Simulation summary

According to r²SCAN, the amorphous HfO2–crystalline Cu interface, with 7 interfacial O atoms per nm² (remark: a learned potential made the glass) has a work function of the separated electrode of 5.403 eV and a work of adhesion Wad for rigid separation of 2.594 J m⁻².